With ωB97X-D3(BJ), we obtain for the gas-phase reaction Rh(cod)Cp + PH₃ → Rh(PH₂)(cod) + CpH (cod: 1,5-cyclooctadiene) a Rh-P distance (new bond, first product) of 2.28 Å, a Mayer bond order of the new Rh-P bond in the first product of 1.05, a Hirshfeld charge q(Rh) in the first product of 0.28 e, a H–C internuclear separation for the new bond in the second-listed product of 1.11 Å and a Mayer bond index for the H-C bond formed in the second product of 0.92.